Calculated properties

With r²SCAN, we obtain for the strontium molybdenum fluoride SrMoF$_{6}$ in I4/m (+2% [110] uniaxial strain, lateral dimensions fixed) (remark: doubtful: the run may have ended in a false, metastable or unconverged electronic or spin state) an electronic DOS in a window of about ±0.2 eV centered on the Fermi energy of 0.716 states/eV per atom and a spin polarization ratio near the Fermi energy of 100 %.

Calculations on CS$_{2}$Sc$_{4}$ in Cmmm (cell parameters taken from Y$_{4}$CS$_{2}$) with HSE03 yield an electronic DOS in a window of about ±0.2 eV centered on the Fermi energy of 0.660 states/eV per atom.

With r²SCAN, we obtain for Hf3TiPd2 in P4mm (-2.4% biaxial strain in the (001) plane, other dimensions held) an electronic DOS in a window of about ±0.2 eV centered on the Fermi energy of 0.614 states/eV per atom, a strain energy of 22.28 meV atom⁻¹ and a mean in-plane stress σ$_{∥}$ (positive = tensile) of -8.535 GPa.

Calculations on WGaAl2 in I4/mmm with r2SCAN+SOC yield an electronic DOS in a window of about ±0.2 eV centered on the Fermi energy of 0.606 states/eV per atom and a mean carrier speed at the Fermi energy of 3.899 10⁵ m/s.

With PBEsol, we obtain for intermetallic TaRuNiCu in Pmmm (-2.4% isotropic strain within the (001) plane) an electronic DOS in a window of about ±0.2 eV centered on the Fermi energy of 0.172 states/eV per atom, a mean carrier speed at the Fermi energy of 4.387 10⁵ m/s, a strain energy of 21.95 meV atom⁻¹ and a mean in-plane stress σ$_{∥}$ (positive = tensile) of -11.83 GPa.

Calculations on intermetallic TaCuCo$_{4}$ in F$\bar{4}$3m with PBEsol yield an electronic DOS in a window of about ±0.2 eV centered on the Fermi energy of 1.331 states/eV per atom, a spin polarization ratio near the Fermi energy of -53.40 %, an isotropic shear modulus μ (Hill approximation) of 103.3 GPa, a modulus of elasticity (Hill average) of 271.4 GPa, a C$_{11}$ of 367.5 GPa and a C$_{12}$ of 181.2 GPa.

Calculations on intermetallic ScRhPtSn in I$\bar{4}$m2 with HSE06 yield an electronic DOS in a window of about ±0.2 eV centered on the Fermi energy of 0.182 states/eV per atom and a mean carrier speed at the Fermi energy of 4.818 10⁵ m/s.

Calculations on HfZrCN in Pmn21 with PBEsol yield an electronic DOS in a window of about ±0.2 eV centered on the Fermi energy of 0.234 states/eV per atom, an isotropic shear modulus μ (Hill approximation) of 145.1 GPa, a modulus of elasticity (Hill average) of 360.4 GPa, a Poisson's ratio ν$_{H}$ in the Hill approximation of 0.242, a v$_{L}$ (polycrystal) of 6.621 km/s and a polycrystalline shear wave velocity of 3.865 km/s.

Calculations on intermetallic TaNb$_{2}$Co$_{2}$Mo in Cmmm (cell parameters taken from TaNb$_{2}$W$_{2}$Mo) with PBEsol yield an electronic DOS in a window of about ±0.2 eV centered on the Fermi energy of 1.131 states/eV per atom, a spin polarization ratio near the Fermi energy of -40.94 % and a highest spin moment of any atom of 1.225 Bohr magnetons.

With r²SCAN, we obtain for antiperovskite tetramanganese nitride (at 3 gigapascals) an electronic DOS in a window of about ±0.2 eV centered on the Fermi energy of 0.871 states/eV per atom, a spin polarization ratio near the Fermi energy of -52.45 % and a highest spin moment of any atom of 3.941 Bohr magnetons. Measurements on Mn4N (Pm-3m) at ambient pressure find an ordered moment of 3.9 μB (for Mn, corner site, neutron diffraction).

With PBEsol, we obtain for the titanium tantalum tungsten nitride Ti$_{2}$TaWN$_{4}$ in I4/mmm an electronic DOS in a window of about ±0.2 eV centered on the Fermi energy of 0.466 states/eV per atom, an isotropic shear modulus μ (Hill approximation) of 160.0 GPa, a modulus of elasticity (Hill average) of 415.0 GPa, a C$_{11}$ of 737.1 GPa, a C$_{12}$ of 137.0 GPa and a C$_{13}$ of 137.4 GPa.

Calculations on 3R-niobium(IV) selenide (-1.5% [11$\bar{2}$0] uniaxial strain, lateral dimensions fixed) with r²SCAN yield an electronic DOS in a window of about ±0.2 eV centered on the Fermi energy of 0.890 states/eV per atom and a mean carrier speed at the Fermi energy of 2.421 10⁵ m/s.